Computed values

Ta$_2$Ni$_4$Zn$_3$ (space group P-3m1) by r2SCAN => Ta-5d N(E$_F$) per eV per Ta atom 1.06, Ni-3d N(E$_F$) per eV per Ni atom 0.64, Zn-3d N(E$_F$) per eV per Zn atom 0.012